Simulation summary

GGA-PBEsol run on Fe9Pd2Pt (0001) (space group P-3m1), thickness t = 6.4 Å (remark: doubtful) finished: degree of spin polarisation around E_F = -66.21 %